Computed values

DFT-LDA predicts that the V(La)[0] defect (8-fold site) in La8AgGa2 (space group #2) (33-site supercell) has a density of states within about 0.4 eV of the Fermi level of 1.103 states/eV per atom.

HSE predicts that the In(Rh)[0] defect in Rh2NiInB (space group #123) (30-site supercell, all Δμ = 0 relative to the elemental phases) (remark: doubtful: it includes the strain energy of another functional's geometry) has a defect formation energy of 3.28 eV.

r²SCAN gives the Pt(Nb) defect (7-fold site) in Nb5Se4 (space group #87) (substituted fraction x = 1/15) a substitution energy of 1.35 eV.

r²SCAN gives Ta substituting for La in La2Sn2O7 (space group Fd-3m) (1 in 8) (remark: doubtful: the result may have an error that comes from the set-up or the analysis) a mean distance from the doped site to its 8 nearest neighbours of 2.497 Å.

optB88-vdW gives the As(Te)[0] defect in IrAsTe (space group #14) (24-site supercell, all Δμ = 0 relative to the elemental phases) (remark: doubtful: it includes the strain energy of another functional's geometry) a defect formation energy of 0.05 eV.

HSE predicts that the (0 0 1) surface plane of orthorhombic potassium cyanide (space group #59) (21.1-Å-thick slab) has a theoretical smallest direct gap of 6.571 eV.

SG4 gives hexagonal gallium(II) telluride (space group #194) a density of states within about 0.4 eV of the Fermi level of 0.038 states/eV per atom.

PBEsol+DMFT predicts that the Mn(Ca)[0] defect in CaMn2NAs (space group #63) (30-site supercell) has a largest lasting moment of a d shell in the paramagnet of 4.747 μB and a largest instantaneous moment of a d shell of 4.775 μB.

HSE gives Pd4Au4Bi (space group #139) (remark: doubtful: it includes the strain energy of another functional's geometry) an energy of formation of -0.21 eV per atom.

GGA-PBEsol gives the (11-20) surface plane of CuZnTe2 (space group #156) (4.1-Å-thick slab) a surface energy of 0.38 J/m².

HSE predicts that the (11-20) surface of In3AlSb4 (space group P3m1) (6.8 Å film) has a theoretical band gap of 1.17 eV.

DFT-LDA gives Sc2AsSe (space group #194) a density of states within about 0.4 eV of the Fermi level of 0.437 states/eV per atom.

r²SCAN+rVV10 gives the (0 1 0) surface plane of InSeO3F (space group #11) (10.2-Å-thick slab) a surface energy of 0.52 J/m².

MS0 predicts that Pb6Se5Te (space group #164) (remark: doubtful) has a hole mass (harmonic mean over directions) of 0.121 m_e.

vdW-DF gives the Bi(Ge) defect (next to 2 Ge, 5 Hf and 4 Mo) in Hf5Mo5Ge6 (space group #150) (substituted fraction x = 1/12) (remark: doubtful: it includes the strain energy of another functional's geometry) a substitution energy of 2.50 eV.

vdW-DF2 predicts that WP (tungsten phosphide) (space group #187) has a density of states within about 0.4 eV of the Fermi level of 0.403 states/eV per atom.

r²SCAN predicts that NaCuTiF6 (space group #149) has a mean electron mass of 5.49 electron masses.

MACE-MPA-0 (machine-learned potential) gives the V(Pt)[0] defect in Co2PtNi (space group #139) (36-site supercell, all Δμ = 0 relative to the elemental phases) a defect formation energy of 2.39 eV.

r²SCAN+SOC gives the V(Y)[0] defect (15-fold site) in Y5AgZn2 (space group #69) (32-site supercell, all Δμ = 0 relative to the elemental phases) (remark: doubtful: it includes the strain energy of another functional's geometry) a defect formation energy of 2.27 eV.

GGA-PBEsol predicts that a sheet of ScBiSb2Se6 has a theoretical widest gap near the Fermi level of 0.780 eV and a theoretical gap between filled and empty levels of 0.780 eV.

HSE gives the (10-10) surface plane of Cu5Si (pentacopper silicide) (space group #189) (15.2-Å-thick slab) a work function of 4.22 eV.

HSE predicts that the (1 1 0) surface plane of Ag7In3 (space group #12) (8.1-Å-thick slab) (remark: doubtful: it includes the strain energy of another functional's geometry) has a surface energy of 0.80 J/m².

GGA-PBEsol gives the Pd(Pt) defect in Fe4Co2PtNi (space group #123) (substituted fraction x = 1/4) a density of states within about 0.4 eV of the Fermi level of 1.153 states/eV per atom, a spin polarisation near the Fermi level of -29.38 %, a net spin moment of the cell of 57.84 μB and a largest spin moment on one atom of 2.651 μB.

r²SCAN predicts that the Br(O) defect (site 2 of 3) in n = 2 Ruddlesden–Popper Sr3Ti2O7 (substituted fraction x = 1/14) (remark: doubtful) has a substitution energy of 3.61 eV.

r²SCAN predicts that Pb4Cd2Te3Se3 (space group C2) has an energy of formation of -0.55 eV per atom.

HISS+SOC gives a free-standing 2D crystal of HfTiSSe3 (space group #6) (2-layer stack) a theoretical smallest direct gap of 0.846 eV.

r²SCAN predicts that the (11-20) surface plane of MgYNi2Si2 (space group #164) (8.1-Å-thick slab) has a work function of 4.18 eV.

GGA-PBEsol predicts that the Hf(Nb) defect (12-fold site) in Nb2B3 (space group #15) (substituted fraction x = 1/20) has a density of states within about 0.4 eV of the Fermi level of 0.276 states/eV per atom.

r²SCAN+D3(BJ) predicts that the C(N) defect in YZr4N4 (space group #87) (substituted fraction x = 1/16) has a density of states within about 0.4 eV of the Fermi level of 0.322 states/eV per atom.

HSE12 predicts that the (100) surface of AgPb2ClBr4 (space group C2/m) (17.8 Å film) has a theoretical smallest direct gap of 3.503 eV.

GGA-PBEsol gives LaNb2Al4 (space group I4/mmm) a density of states within about 0.4 eV of the Fermi level of 0.699 states/eV per atom.

r²SCAN gives the (100) surface of CaScTaIr2 (space group I-4m2) (6.5 Å film) a surface energy of 1.69 J/m².